rock salt silicon carbide; GFN1-xTB (tight binding); energy relative to the P3m1 structure 823.3 meV/atom